Calculated properties

GdCdAsO [P4/nmm], -1.6% biaxial strain in the (001) plane by DFT (PBEsol) -> maximum local spin moment 6.763 μB, strain energy per atom 5.355 meV per atom, direction-averaged in-plane stress σip (positive for tension) -2.876 GPa
H₄CrNBr₃ [P6₃] by r²SCAN-L -> maximum local spin moment 3.721 μB
BaMoAsO₆ [P312] by HSE06 hybrid DFT -> maximum local spin moment 0.828 μB
Na₂LiTiCl₆ [P3̄m1] by HSE06 hybrid DFT -> maximum local spin moment 0.864 μB
RhSeSO8 [Cm], at 2 GPa by B3LYP -> maximum local spin moment 0.536 μB
CuSnO₂ [C2/m] by rVV10 -> maximum local spin moment 0.520 μB
Cr₂Ga₂SeS₅ [Cm], moments aligned ferromagnetically by DFT-LDA -> maximum local spin moment 2.654 μB
FeGaI₆ [Cm], under an applied pressure of 0.5 GPa by PBEsol0 -> maximum local spin moment 3.818 μB
PbRhF₆ [R3̄m] by HSEsol -> maximum local spin moment 0.746 μB
Ca3Ni2In7 [Cmmm] by DFT (PBE) -> maximum local spin moment 0.000 μB
CaCuTiH₆ [F4̄3m] by AM05 -> maximum local spin moment 0.831 μB
Ce2Se2BrCl [P-4m2], +2% uniaxial strain along [001] by HSE12s -> maximum local spin moment 0.984 μB